Computed values

Q: What does r2SCAN give for Be2Zn3S4Te in R3m?
A: The density is 4.078 g/cm³, the mean distance to the nearest neighbour is 2.269 Å, the lattice constant a is 3.779 Å, the lattice constant c is 46.42 Å and the mean distance from the Be site to its first shell of neighbours is 2.284 Å.

Task: estimate the PBEsol result for Zn2Cd4Te5Se in Cm.
Answer: hole mass (harmonic mean over directions) 0.176 m_e, shear modulus (Hill average) 16.59 GPa, Young's modulus (Hill average) 44.34 GPa, highest zone-centre vibration of the computed cell 199.6 cm⁻¹, energy of mixing from Cd6Te5Se and Zn6Te5Se in the Cm structure 6.397 meV/atom and Poisson's ratio (Hill average) 0.336